Computed values

[rev-vdW-DF2] MgSnO2 (magnesium tin oxide) [P4mm]: lattice constant a = 3.930 Å, lattice constant c = 13.65 Å, density = 4.136 g/cm³, mean distance to the nearest neighbour = 2.102 Å
[PBE+D4] In6GaAlN8 [P3m1]: mean electron mass = 0.05 m_e